DFT results

Q: What does r2SCAN give for orthorhombic Bi2TiO5(310) (space group Cmc2_1) (top layer O, then O, from the bulk band edges)?
A: The electron affinity is 4.0 eV.

Q: What does HSE06 give for cubic MgTiIrAl(111) (space group F-43m) (top layer a half-occupied layer of Mg, then Al, from the bulk band edges)?
A: The electron affinity is 2.0 eV.

Q: What does HSE06 give for the (011) surface of orthorhombic YScO3 (yttrium orthoscandate) (space group Ibca) (top layer O, then YO, from the bulk band edges)?
A: The electron affinity is 0.6 eV.

Q: What does r2SCAN give for monoclinic ordered Zr0.5Ti0.5O2(010) (space group P2/c) (top layer 2 O, then Zr, from the bulk band edges)?
A: The electron affinity is 4.7 eV.

Task: estimate the HSE06 result for monoclinic C6H8CdI2N4(001) (space group C2/c) (top layer H, then CH, from the bulk band edges).
Answer: electron affinity 1.1 eV

Task: estimate the r2SCAN result for trigonal ordered Mg0.5Hg0.5S(10-10) (space group P3m1) (top layer HgS, then MgS, from the bulk band edges).
Answer: electron affinity 5.1 eV

Q: What does r²SCAN+rVV10 give for tetragonal KInTe2(211) (space group I4/mcm) (top layer KIn, then Te, from the bulk band edges)?
A: The electron affinity is 3.5 eV.

Task: estimate the HSE06 result for gamma-selenious anhydride(010) (top layer O, then SeO (out of SeO3), 2 O (out of SeO3), Se, O, Se, 2 O and SeO, from the bulk band edges).
Answer: electron affinity 4.3 eV